Simulation summary

compound & system & method & remark & result \\
\hline
c-BN & defect pair of a beryllium-on-boron substitution and a carbon-on-boron substitution, charge 0, atom: N with 1 C at 1.46 Å, 2 B at 1.56 to 1.57 Å and 1 Be at 1.68 Å, 1.5 Å from the defect & PBEsol ΔSCF on r2SCAN geometries & such values missed their lab check & core-level N 1s binding-energy shift (relative to the perfect crystal) 0.26 eV \\
NiCl adsorbed on (110)-oriented, Al/Ni-terminated NiAl after prior adsorption of 7.5 Cl atoms per nm² & surface cell area 0.94 nm² & optB88-vdW//rev-vdW-DF2 & the same calculation in rev-vdW-DF2 missed its lab check on clean surfaces & formation energy (against Ni(s), HCl(g) and H2(g)) -0.29 eV; change in adsorption energy from the clean surface (positive if weaker) 0.30 eV \\
OH-terminated α-cristobalite SiO2(101) bearing 4.9 single Si–OH groups per square nanometer & C atom (in CH5O3Si; bonded to 3 H and Si) of the adsorbed product of the step O-SiH2Me* + O3 → O-SiHMe(OOOH)* (earlier: SiH3Me binds at O-H and loses H as H2), adsorbed at an areal density of 0.61/nm² & r2SCAN ΔSCF on r2SCAN+rVV10 geometries & not checked against measurements; the product may have lower forms & core-level C 1s binding-energy shift (relative to C bonded to 3 H and Si in gaseous SiH3Me) -0.53 eV; initial-state part of the C 1s shift (relative to C bonded to 3 H and Si in gaseous SiH3Me) 0.24 eV; final-state (screening) part of the C 1s shift (relative to C bonded to 3 H and Si in gaseous SiH3Me) -0.77 eV \\
a-In-Ga-O (cation ratio In:Ga = 2:1) & O atom (bonded to 3 In and 1 Ga; to 2 In and 1 Ga without the defect; 2.42 Å from the defect) at interstitial H (charge -1; as H on metal; nearest metals In at 1.9 Å, In at 1.9 Å, Ga at 2.3 Å, In at 3.2 Å and Ga at 3.3 Å) & LAK on r2SCAN geometries & such values missed their lab check; a learned potential made the glass; usually not the lowest form at this charge & quadrupole coupling C_Q of ¹⁷O -2.49 MHz \\